r²SCAN predicts that Mg2Ni [#70] has a reflectance at 450 nm of 66 %, a reflectance at 550 nm of 56 %, a reflectance at 633 nm of 55 % and a reflectance at 650 nm of 56 %.
r²SCAN gives Ca2IrGa6 [#12] a cell volume per atom of 19 A^3/atom.
r²SCAN predicts that Zr8Sb [#139] has an average Bader volume of Zr of 21.8 Å^3 and an average Bader volume of Sb of 31.0 Å^3.
r2SCAN+rVV10 predicts that Zn2TeSe [#160] has an effective mass of electrons of 0.14 mₑ.